Calculated properties

rhombohedral Na2CdSnBr6 in R3, no. 146 was studied in vdW-DF3-opt1, where its heat of formation equals -1.35 eV per atom. Within vdW-DF2, cubic CaCdCu4 in F-43m, no. 216 (remark: doubtful: it includes the strain energy of another functional's geometry) is found to have a heat of formation of -0.17 eV per atom. monoclinic Au2ZnSnS3Te in Cm, no. 8 was studied in r²SCAN, where its heat of formation equals -0.28 eV per atom. cubic Cs3SeO4H in P-43m, no. 215 was studied in LDA, where its heat of formation equals -1.14 eV per atom. Within MACE-MPA-0+D3(BJ) (machine-learned potential), cubic LiNbOsSi in F-43m, no. 216 is found to have a heat of formation of -0.48 eV per atom. Within mBEEF, hexagonal CaAu3SnGe in P-6m2, no. 187 (remark: doubtful: it includes the strain energy of another functional's geometry) is found to have a heat of formation of -0.38 eV per atom. monoclinic Zr3SeS2H3Cl3 in Cm, no. 8 was studied in HSE06+D3(BJ), where its heat of formation equals -1.55 eV per atom. Within r²SCAN, cubic PtAlSi in F-43m, no. 216 is found to have a heat of formation of -0.80 eV per atom. rhombohedral PdAlO2 in R-3m, no. 166 was studied in HSE06, where its heat of formation equals -2.15 eV per atom. Within optB88-vdW, W2Ti4C5Si in P3m1 (remark: doubtful: it includes the strain energy of another functional's geometry) is found to have a heat of formation of -0.31 eV per atom. Within PBEsol, cubic Cu4AlSn in F-43m, no. 216 is found to have a heat of formation of -0.05 eV per atom. orthorhombic Li2MgBr2Cl2 in Cmmm, no. 65 was studied in r²SCAN, where its heat of formation equals -1.96 eV per atom. cubic ordered LaSe0.75S0.25 in Pm-3m, no. 221 was studied in r2SCAN-L, where its heat of formation equals -2.20 eV per atom. Within HSE06, tetragonal ordered Hf0.5Zr0.5Cu in P4mm, no. 99 is found to have a heat of formation of -0.14 eV per atom. tetragonal ordered Hg0.5Zn0.5SnBi2 in I-4, no. 82 was studied in PBEsol+D3(BJ) (remark: doubtful: it includes the strain energy of another functional's geometry), where its heat of formation equals 0.21 eV per atom. Within optPBE-vdW, triclinic ordered Mg0.5Cd0.5Se0.25S0.75 in P1, no. 1 is found to have a heat of formation of -1.05 eV per atom. TiNbNi8Ga2 in P-1 was studied in BEEF-vdW, where its heat of formation equals -0.32 eV per atom. Within PBEsol, LuSeO3F in P21/m is found to have a heat of formation of -2.40 eV per atom. tetragonal Sc3Pt2Ga in P4/mmm, no. 123 was studied in LDA, where its heat of formation equals -1.06 eV per atom. Within PET-MAD-S 1.6 (machine-learned potential), HfZr4Ga in P4/mmm is found to have a heat of formation of -0.16 eV per atom. Na2ZnO2 in I4/mmm was studied in r²SCAN, where its heat of formation equals -1.50 eV per atom. Measurements on Na2ZnO2 (phase not stated) find a formation enthalpy of -188 kcal/mol (298 K). cubic VSi in P2_13, no. 198 was studied in r²SCAN, where its heat of formation equals -0.45 eV per atom. Within SOGGA, monoclinic Ta4CuAgAl6 in C2/m, no. 12 is found to have a heat of formation of -0.18 eV per atom. tetragonal Ta4C in I4_1/amd, no. 141 was studied in PBEsol, where its heat of formation equals -0.06 eV per atom.